Simulation summary

tin telluride (100) [Fm-3m] grown on sodium fluoride (100) [Fm-3m] by r2SCAN+rVV10 with HSE06 band edges → valence offset (film less substrate) 4.90 eV, conduction offset (film less substrate) -3.68 eV
yttrium monosilicide contact on indium arsenide (100) by DFT (r2SCAN) → interface energy -0.500 J/m²
nickel(100) [Fm-3m] deposited on Ti5Si4(001) [P4_12_12] by r2SCAN+rVV10 → work of separation 4.39 J/m², shortest distance across 2.20 Å, contact potential 0.779 eV
MoSi2N4/Sb2Te2Se bilayer by r2SCAN+rVV10 with HSE06 band edges → electron barrier from the lower sheet into the upper 0.802 eV